Calculated properties

| crystal | symmetry | system | theory | remark | result |
|---|---|---|---|---|---|
| monoclinic YAgS2(110) slab | C2/m, no. 12 | 11.5 Å slab | HISS+SOC | doubtful: it includes the strain energy of another functional's geometry | surface energy γ 0.66 J/m² |
| Ca3PdGa3Ge2 | P31m | - | r2SCAN meta-GGA | - | cell length a 6.940 Å; cell parameter along the c axis 4.368 Å |